DFT results

At the hybrid DFT (HSE06) level, an O dopant on a N site complexed with a C dopant on a N site in h-BN (at the measured lattice, charge +1, spin 1/2, about Cs symmetry, nucleus: B with 2 N at 1.43 to 1.44 Å and 1 C at 1.51 Å, 1.51 Å from the atom with the most spin) (remark: in a test radical the isotropic part was over 25% off the all-electron value) shows an isotropic ¹¹B hyperfine coupling constant of -19.4 MHz and a ¹¹B anisotropic hyperfine constant b (A∥ = a + 2b) of -1.82 MHz.